First-principles data

At the r2SCAN meta-GGA level, NaC4 (Immm) shows a density of 1.50 g/cm³, an energy above competing phases of 21 meV/atom, a cohesive energy of 6.29 eV/atom and a states at Fermi level of 0.19 per eV per atom.
According to r2SCAN meta-GGA, LiLa2NbO6 (P21/c) has a density of 6.10 g/cm³, an energy above competing phases of 5 meV/atom and a cohesive energy of 6.61 eV/atom.
At the r2SCAN meta-GGA level, rhombohedral ordered Ga₀.₂₅Al₀.₇₅ (R-3m) shows a density of 3.87 g/cm³, an energy above competing phases of 49 meV/atom, a cohesive energy of 3.36 eV/atom and a states at Fermi level of 0.39 per eV per atom.
According to r2SCAN+rVV10, La3Sn (Pm-3m) has a density of 7.07 g/cm³, an energy above competing phases of -11 meV/atom, a cohesive energy of 4.62 eV/atom and a states at Fermi level of 1.26 per eV per atom.
According to r2SCAN meta-GGA, monoclinic SrNdGaGeO₆ (P2₁) has a density of 6.93 g/cm³ and an energy above competing phases of 34 meV/atom.
At the r2SCAN meta-GGA level, In5SnO6(OH)6 (P1) shows a density of 6.06 g/cm³, an energy above competing phases of 39 meV/atom, a cohesive energy of 4.16 eV/atom and a states at Fermi level of 0.04 per eV per atom.
At the r2SCAN meta-GGA level, orthorhombic Mo₃C₂ (Pmn2₁) shows a density of 8.88 g/cm³, an energy above competing phases of 108 meV/atom, a cohesive energy of 6.46 eV/atom and a states at Fermi level of 0.55 per eV per atom.
According to r2SCAN meta-GGA, tetragonal HfNbCu (P4/nmm) has a density of 10.86 g/cm³, an energy above competing phases of 20 meV/atom, a cohesive energy of 5.68 eV/atom and a states at Fermi level of 0.77 per eV per atom.
At the r2SCAN+rVV10 level, rhombohedral Y₂ZnAlSiAsO₂ (R3m) shows a density of 4.86 g/cm³, an energy above competing phases of 220 meV/atom and a cohesive energy of 5.37 eV/atom.
At the r2SCAN meta-GGA level, GaAl4Sb4As (I-4) shows a density of 4.40 g/cm³, an energy above competing phases of 13 meV/atom and a cohesive energy of 3.35 eV/atom.
At the r2SCAN meta-GGA level, Cu2AuVSe4 (P-3m1) shows a density of 6.76 g/cm³, an energy above competing phases of 117 meV/atom, a cohesive energy of 3.65 eV/atom and a states at Fermi level of 0.49 per eV per atom.
At the r2SCAN+rVV10 level, BaCaSi (F-43m) shows a density of 3.10 g/cm³, an energy above competing phases of 128 meV/atom and a cohesive energy of 3.51 eV/atom.
According to r2SCAN+U, orthorhombic MnSnGeO₅ (Pnma) has a density of 5.24 g/cm³.
At the r2SCAN meta-GGA level, rhombohedral Sc₄MgB₄ON₂ (R-3m) shows a density of 3.71 g/cm³, an energy above competing phases of 76 meV/atom, a cohesive energy of 6.18 eV/atom and a states at Fermi level of 0.16 per eV per atom.
According to r2SCAN meta-GGA, hexagonal OsB (P-6m2) (NM calculation) has a density of 16.18 g/cm³, a cohesive energy of 7.36 eV/atom and a states at Fermi level of 0.237 per eV per atom.
According to rev-vdW-DF2, trigonal Ge₂As₂Te₅ (P-3m1) has a density of 6.25 g/cm³ and an energy above competing phases of 7 meV/atom. In experiments on it, the density is 6.3 g/cm³ (trigonal, X-ray density).
According to BEEF-vdW, orthorhombic Ga₂BiSb₂ (Cmc2₁) has a density of 5.89 g/cm³ and an energy above competing phases of 38 meV/atom.
At the r2SCAN+U level, rhombohedral Cu₂Ta₄O₁₁ (R-3c) shows a density of 8.34 g/cm³ and an energy above competing phases of 74 meV/atom.
At the r2SCAN+rVV10 level, cubic CaHfF₆ shows a density of 3.62 g/cm³ and a cohesive energy of 5.92 eV/atom.
At the r2SCAN meta-GGA level, hexagonal Ba₃La₂Ce₃O₁₂ (P-62m) shows a density of 6.24 g/cm³ and a cohesive energy of 6.43 eV/atom.
At the r2SCAN meta-GGA level, inverse perovskite La₃InO shows a density of 6.89 g/cm³, an energy above competing phases of -66 meV/atom and a states at Fermi level of 0.52 per eV per atom.
According to r2SCAN meta-GGA, tetragonal TiWN₂ (P4/mmm) has a density of 10.96 g/cm³, an energy above competing phases of 321 meV/atom and a states at Fermi level of 0.50 per eV per atom.
According to r2SCAN meta-GGA, Na4Li8Sn3Sb (P63mc) has a density of 3.00 g/cm³, an energy above competing phases of 32 meV/atom, a cohesive energy of 2.25 eV/atom and a states at Fermi level of 0.14 per eV per atom.
At the r2SCAN meta-GGA level, orthorhombic YMgScS₄ (Imma) shows a density of 2.94 g/cm³, an energy above competing phases of 16 meV/atom and a cohesive energy of 5.21 eV/atom.
At the r2SCAN meta-GGA level, gamma-BiB3O6 (P21/c) shows a density of 6.12 g/cm³, an energy above competing phases of 23 meV/atom and a cohesive energy of 6.07 eV/atom. Experiment gives BiB3O6 (α, C2) a density of 5.033 g/cm³ (single crystal).
According to r2SCAN meta-GGA, Ag2CdGeTe4 (I-42m) has a density of 5.86 g/cm³, an energy above competing phases of 1 meV/atom and a cohesive energy of 2.68 eV/atom.
According to r2SCAN+rVV10, orthorhombic Cs₃VTe₄ (Cmc2₁) has a density of 4.37 g/cm³, an energy above competing phases of 53 meV/atom and a cohesive energy of 3.10 eV/atom.
At the r2SCAN meta-GGA level, tetragonal Hf₄Ni₄GaGe₂Sb (I-42m) shows a density of 10.44 g/cm³, an energy above competing phases of 9 meV/atom and a cohesive energy of 5.52 eV/atom.
According to r2SCAN+rVV10, rhombohedral ordered Sn₀.₄Ge₀.₆Te₀.₆Se₀.₂S₀.₂ (R3m) has a density of 5.88 g/cm³ and a cohesive energy of 3.41 eV/atom.
According to r2SCAN+rVV10, K2BaPdV2O8 (P-1) has a density of 4.23 g/cm³, an energy above competing phases of 19 meV/atom and a cohesive energy of 5.37 eV/atom.
At the r2SCAN meta-GGA level, monoclinic ordered BeIn₀.₅Ga₁.₅SnAs₄ (P2) shows a density of 5.28 g/cm³, an energy above competing phases of 11 meV/atom and a cohesive energy of 3.32 eV/atom.
According to HSE06 hybrid DFT, tetragonal DyBi₂O₄Cl (P4/mmm) has a density of 8.46 g/cm³ and an energy above competing phases of -74 meV/atom.